First-principles data

Calculations on ZrVCo (space group Imma) with r²SCAN (remark: doubtful: the cell and its end members may not have kept one structure) yield an energy of mixing from V2Co and Zr2Co in the I4/mcm structure of -69.79 meV/atom.
Calculations on Co2VZr3 (space group No. 42) with PBEsol (remark: doubtful: the cell and its end members may not have kept one structure) yield an energy of mixing from V2Co and Zr2Co in the I4/mcm structure of 87.11 meV/atom.